DFT results

Sn7Ge5Si4 in P1, triclinic, neutral Si vacancy (V_{Si}) (next to 1 Si and 3 Sn), 32-atom supercell, elemental reference states
functional: LDA
remark: doubtful: it includes the strain energy of another functional's geometry
defect formation enthalpy ΔHf: 1.13 eV

Ag2SeO3 in P21/c, Ga substituting for Se, 1 in 8
functional: HSE06
a-axis length: 4.971 Å
lattice parameter b: 10.36 Å
unit-cell edge length c: 7.199 Å
⟨d⟩ from the doped site to its 3 NNs: 1.831 Å
per-atom volume change ΔV/V0: -0.641 %